Crystal & Symmetry & Functional & Lowest zone-center optical phonon frequency (negative if imaginary) [1/cm] \\
\hline
Ni8Te & I4/mmm & SevenNet-0 (machine-learned potential) & 56.01 \\
Ga8Al3 & C2/m, No. 12 & GGA-PBEsol & 42.94 \\
CsIBr2 & R-3m & MACE-MPA-0 (machine-learned potential) & 47.14 \\
Pt2Pd7 & P-62m, No. 189 & EAM (force field) & 34.90 \\